{"formula": "a-Si0.8Al0.2O1.9 on GaN", "xc": "r²SCAN", "remark": "a learned potential made the glass", "insulator density [g/cc]": 2.261, "optical permittivity of the dielectric": 2.173}